With r2SCAN, we obtain for lanthanum aluminum germanide [I4_1md, tetragonal] (under biaxial strain of +3.6% in the (001) plane) a density of states within about 0.2 eV of the Fermi energy of 0.269 states/eV per atom, a Drude plasma energy ħω_p averaged over directions of 2.203 eV, a bulk resistivity × MFP, directional mean of 53.79 10⁻¹⁶ Ω m², a basal-plane ρλ of 45.09 10⁻¹⁶ Ω m², a c-axis resistivity–mean free path product of 87.58 10⁻¹⁶ Ω m² and a strain energy E_s of 21.90 meV/atom.
With PBE, we obtain for GaCa [Cmcm, orthorhombic] a density of states within about 0.2 eV of the Fermi energy of 0.476 states/eV per atom and a mean carrier speed at the Fermi energy of 5.488 10⁵ m/s.
With PBE, we obtain for Y2Ni3S2 [R-3m, rhombohedral] (lattice parameters set to Ni3In2S2 values) a density of states within about 0.2 eV of the Fermi energy of 0.433 states/eV per atom.
With PBE, we obtain for fluorite-type cobalt disilicide a density of states within about 0.2 eV of the Fermi energy of 0.349 states/eV per atom and a mean carrier speed at the Fermi energy of 7.431 10⁵ m/s.
With PBEsol, we obtain for sudburyite (palladium antimonide) a density of states within about 0.2 eV of the Fermi energy of 0.439 states/eV per atom, a mean carrier speed at the Fermi energy of 8.196 10⁵ m/s, a Drude plasma energy ħω_p averaged over directions of 6.785 eV, an in-plane Drude plasma frequency of 6.883 eV, an intraband plasma frequency ω_p (E ∥ c) of 6.586 eV and a bulk resistivity × MFP, directional mean of 9.994 10⁻¹⁶ Ω m².
Calculations on Ta2CSi [Pmm2, orthorhombic] with PBEsol yield a density of states within about 0.2 eV of the Fermi energy of 0.554 states/eV per atom, a mean carrier speed at the Fermi energy of 3.291 10⁵ m/s, a G_Hill of 88.99 GPa, an aggregate Young's modulus Y (VRH) of 233.9 GPa, a Drude plasma energy ħω_p averaged over directions of 3.928 eV and a bulk resistivity × MFP, directional mean of 13.41 10⁻¹⁶ Ω m².
With PBE, we obtain for ZrTaC2 [P-6m2, hexagonal] a density of states within about 0.2 eV of the Fermi energy of 0.673 states/eV per atom and a mean carrier speed at the Fermi energy of 3.255 10⁵ m/s.
With r2SCAN, we obtain for gold (at 3 GPa) a density of states within about 0.2 eV of the Fermi energy of 0.268 states/eV per atom and a mean carrier speed at the Fermi energy of 14.34 10⁵ m/s.
Calculations on PtCoO2 [R-3m] (+1.5% biaxial strain in the (0001) plane) with PBE yield a density of states within about 0.2 eV of the Fermi energy of 0.157 states/eV per atom and a mean carrier speed at the Fermi energy of 6.529 10⁵ m/s.
Calculations on TiNbC2 [P4/mmm] with r2SCAN yield a density of states within about 0.2 eV of the Fermi energy of 0.305 states/eV per atom and a mean carrier speed at the Fermi energy of 6.745 10⁵ m/s.
With r2SCAN, we obtain for B2 CoAl [Pm-3m] a density of states within about 0.2 eV of the Fermi energy of 0.355 states/eV per atom and a mean carrier speed at the Fermi energy of 3.293 10⁵ m/s.
Calculations on B2 ruthenium monosilicide with r2SCAN yield a density of states within about 0.2 eV of the Fermi energy of 0.108 states/eV per atom, a Drude plasma energy ħω_p averaged over directions of 5.732 eV and a bulk resistivity × MFP, directional mean of 17.89 10⁻¹⁶ Ω m².
Calculations on α-Sn [Fd-3m] (at 2 GPa) with PBEsol yield a density of states within about 0.2 eV of the Fermi energy of 0.051 states/eV per atom, a G_Hill of 21.95 GPa, an aggregate Young's modulus Y (VRH) of 57.62 GPa, an elastic stiffness coefficient c11 of 71.75 GPa, an elastic stiffness coefficient c12 of 40.95 GPa and an elastic stiffness coefficient c44 of 27.83 GPa. In experiments on Sn (Fd-3m) at ambient pressure, the C11 is 69 GPa (semiconducting form). In experiments on Sn (I41/amd) at ambient pressure, the shear modulus is 18.4 GPa (cast). In experiments on Sn (body-centred tetragonal, I41/amd) at ambient pressure, the Young's modulus is 55 GPa. In experiments on Sn (gray tin, Fd-3m) at ambient pressure, the C12 is 29.3 GPa and the C44 is 36.2 GPa.
Calculations on NiAs-type SnPt [P6_3/mmc, hexagonal] with PBEsol yield a density of states within about 0.2 eV of the Fermi energy of 0.366 states/eV per atom, a mean carrier speed at the Fermi energy of 9.683 10⁵ m/s, a Drude plasma energy ħω_p averaged over directions of 7.295 eV, an in-plane Drude plasma frequency of 7.961 eV, an intraband plasma frequency ω_p (E ∥ c) of 5.737 eV and a bulk resistivity × MFP, directional mean of 10.07 10⁻¹⁶ Ω m².
With LDA, we obtain for L12 Cu3Au [Pm-3m, cubic] (at 12 GPa) a density of states within about 0.2 eV of the Fermi energy of 0.252 states/eV per atom.
Calculations on Nb2TaC3 [P-3m1, trigonal] with PBE yield a density of states within about 0.2 eV of the Fermi energy of 0.344 states/eV per atom.
With LDA, we obtain for Ga2Y [P6/mmm, hexagonal] a density of states within about 0.2 eV of the Fermi energy of 0.444 states/eV per atom and a mean carrier speed at the Fermi energy of 5.989 10⁵ m/s.
Calculations on tungsten with PBE yield a density of states within about 0.2 eV of the Fermi energy of 0.447 states/eV per atom, a mean carrier speed at the Fermi energy of 8.374 10⁵ m/s, a G_Hill of 150.7 GPa, an aggregate Young's modulus Y (VRH) of 388.6 GPa, an elastic stiffness coefficient c11 of 520.8 GPa and an elastic stiffness coefficient c12 of 200.6 GPa. In the lab, it shows a shear modulus of 160 GPa (isotropic-solid value), a Young's modulus of 411 GPa (bcc), a C11 of 501 GPa (cubic, single crystal, 293 K) and a C12 of 204.4 GPa (bcc, 298 K).
Calculations on D022 titanium trialuminide [I4/mmm, tetragonal] with PBE yield a density of states within about 0.2 eV of the Fermi energy of 0.430 states/eV per atom and a mean carrier speed at the Fermi energy of 4.650 10⁵ m/s.
Calculations on Ti4CN2 [I4/mmm, tetragonal] with optB88-vdW yield a density of states within about 0.2 eV of the Fermi energy of 0.620 states/eV per atom.
With r2SCAN, we obtain for CsCl-type rhodium aluminide (-1.5% strain along the [111] axis, no transverse cell relaxation) a density of states within about 0.2 eV of the Fermi energy of 0.229 states/eV per atom, a mean carrier speed at the Fermi energy of 5.767 10⁵ m/s, a Drude plasma energy ħω_p averaged over directions of 4.993 eV, an in-plane Drude plasma frequency of 4.994 eV, an intraband plasma frequency ω_p (E ∥ c) of 4.991 eV and a bulk resistivity × MFP, directional mean of 17.37 10⁻¹⁶ Ω m².
With PBE+rVV10L, we obtain for antiperovskite InNi3N (lattice parameters set to Ni3CdN values) a density of states within about 0.2 eV of the Fermi energy of 0.370 states/eV per atom and a maximum local spin moment of 0.000 μB.
With PBE, we obtain for IrLaSi3 [I4mm, tetragonal] (+2% biaxial strain in (001), no Poisson relaxation) a density of states within about 0.2 eV of the Fermi energy of 0.344 states/eV per atom, a strain energy E_s of 12.08 meV/atom and a mean biaxial stress (tension positive) of 5.110 GPa.
Calculations on B2 CaPd with PBE yield a density of states within about 0.2 eV of the Fermi energy of 0.407 states/eV per atom, a Drude plasma energy ħω_p averaged over directions of 4.654 eV and a bulk resistivity × MFP, directional mean of 16.97 10⁻¹⁶ Ω m².